Computed values

According to r2SCAN on HSE06 geometries, the complex formed by a substitutional Sc impurity at the Hf site and a substitutional N impurity at the O site in hafnium oxide (HfO2) in Pca21 (charge +1, spin 1/2, on the O site with 3 Hf at a mean 2.10 Å, about C1 symmetry, nucleus: Hf with 7 O at 2.05 to 2.41 Å, 3.22 Å from the atom with the most spin) (remark: the electron may be partly the host's own; the isotropic part lacks core polarization) has a ¹⁷⁷Hf isotropic hyperfine parameter a_iso of 19.7 MHz and a dipolar ¹⁷⁷Hf hyperfine coupling constant T (A∥ = a_iso + 2T) of 1.92 MHz.